formula & space group & theory & max. Γ phonon freq. (computed cell) [cm-1] & ΔH$_{mix}$ relative to Sr$_{2}$PbSnO$_{6}$ (P21/c) and Ca$_{2}$PbSnO$_{6}$ (P21/c) [meV atom⁻¹] \\
\hline
Sr3CaPb2Sn2O12 & P1 & GGA-PBEsol & 639.1 & 5.256 \\